DFT results

Task: estimate the DFT (PBE) result for IrPt2PdSi4 (space group Pm, monoclinic).
Answer: shortest Ir–X distance (X in the first shell) 2.417 Å and distance from Ir to its farthest first-shell neighbor 2.959 Å